formula; space group; case; functional; remark; result
Pd2Ag2Al; I4/mmm; (110) surface, 4.1 Å film; MS0; doubtful; electronic DOS in a window of about ±0.2 eV centered on the Fermi energy 0.405 states/eV per atom
Zr2RhAu6; No. 12; (010) slab, 7.7 Å film; GGA-PBEsol; -; electronic DOS in a window of about ±0.2 eV centered on the Fermi energy 0.637 states/eV per atom
VFeGa; No. 107; -; HSE; -; "electronic DOS in a window of about ±0.2 eV centered on the Fermi energy 0.297 states/eV per atom; ⟨v_F⟩ 3.164 10⁵ m/s"
MnCr2TaO8; -; (010) slab, about 10 Å thick (on the ordered crystal's own axes), with Se for the outermost O; r²SCAN; -; "electronic DOS in a window of about ±0.2 eV centered on the Fermi energy 0.345 states/eV per atom; spin polarization near E_F 78.01 %; largest on-site spin moment 3.232 μ_B"
Pt2AuZn7; P3m1; (11-20) surface, 8.5 Å film; vdW-DF3-opt1; -; electronic DOS in a window of about ±0.2 eV centered on the Fermi energy 0.343 states/eV per atom
SrLaSi4; No. 119; -; HISS+SOC; -; electronic DOS in a window of about ±0.2 eV centered on the Fermi energy 0.235 states/eV per atom
tellurium; No. 221; (311) slab, 10.5 Å film; MVS; -; electronic DOS in a window of about ±0.2 eV centered on the Fermi energy 0.398 states/eV per atom
Co4CuGa5; No. 123; (110) slab, 4.0 Å film; GGA-PBEsol; -; "electronic DOS in a window of about ±0.2 eV centered on the Fermi energy 1.388 states/eV per atom; largest on-site spin moment 0.909 μ_B"
MnAu2Ga; No. 225; (110) slab, 6.7 Å film; LDA; -; "electronic DOS in a window of about ±0.2 eV centered on the Fermi energy 0.489 states/eV per atom; spin polarization near E_F -25.68 %; largest on-site spin moment 3.948 μ_B"
ZrRh5Al4; -; (101) slab, about 9 Å thick (on the ordered crystal's own axes), with Mg for the outermost Al; HSE; -; electronic DOS in a window of about ±0.2 eV centered on the Fermi energy 0.288 states/eV per atom
Y2SnC; No. 194; (11-20) slab, 3.6 Å film; r²SCAN; doubtful; electronic DOS in a window of about ±0.2 eV centered on the Fermi energy 0.161 states/eV per atom
Ti5Co3Al2; No. 123; -; BEEF-vdW; -; "electronic DOS in a window of about ±0.2 eV centered on the Fermi energy 1.040 states/eV per atom; spin polarization near E_F 19.31 %; largest on-site spin moment 1.003 μ_B"